r²SCAN run on Al4Mo2Nb3Ti [P1, No. 1] finished: heat of formation = -0.26 eV atom⁻¹
SevenNet-l3i5 (machine-learned potential) run on Ir4BaSi4 [I4/m, No. 87] finished: heat of formation = -0.77 eV atom⁻¹
GGA-PBEsol run on PtCoZr2 [Pmc21, No. 26] finished: heat of formation = -0.71 eV atom⁻¹
GGA-PBEsol run on PbFe3Ge2 [P6/mmm, No. 191] finished: heat of formation = -0.01 eV atom⁻¹
TM run on AgInSiSe4 [I-4] (remark: doubtful: it includes the strain energy of another functional's geometry) finished: heat of formation = -0.40 eV atom⁻¹
GGA-PBEsol run on PbKF2Br [Cmcm, No. 63] finished: heat of formation = -2.16 eV atom⁻¹
r2SCAN+rVV10 run on Al6Ni3Cu [Amm2, No. 38] (remark: doubtful: it includes the strain energy of another functional's geometry) finished: heat of formation = -0.43 eV atom⁻¹
PET-OMat-S (machine-learned potential) run on Ga2Rh2Sr [I4/mmm, No. 139] finished: heat of formation = -0.68 eV atom⁻¹
GGA-PBEsol run on GaAlBi2O6 [Pcc2, No. 27] finished: heat of formation = -1.90 eV atom⁻¹
HSE06 run on Bi3Hg4Ba4K4Sb [P-43m, No. 215] finished: heat of formation = -0.72 eV atom⁻¹
PET-MAD-S 1.6 (machine-learned potential) run on Al2InTi3 [P4/mmm, No. 123] finished: heat of formation = -0.38 eV atom⁻¹
SevenNet-0 (machine-learned potential) run on Hg3Cd2S2Te3 [R3m, No. 160] finished: heat of formation = -0.31 eV atom⁻¹
r²SCAN run on IrTiSc [P-62m, No. 189] finished: heat of formation = -0.82 eV atom⁻¹
PET-OMat-S (machine-learned potential) run on Hf3Ba3As2P4 [P-1, No. 2] finished: heat of formation = -1.09 eV atom⁻¹
GGA-PBEsol run on Cd4S3Te [Cm] finished: heat of formation = -0.53 eV atom⁻¹
SevenNet-l3i5 (machine-learned potential) run on In2Cd4CuNaS8 [Amm2, No. 38] finished: heat of formation = -0.65 eV atom⁻¹